Calculated properties

Task: estimate the r2SCAN shifted to the HSE06 gap result for orthorhombic CaNiUS₃ (space group #63).
Answer: n(0) 3.19, ion-clamped dielectric constant 10.2, n(589 nm) 3.10, static electronic birefringence 0.485, Δn(589 nm) 0.592 and direct optical absorption onset E_onset at 1 μm⁻¹ 1.15 eV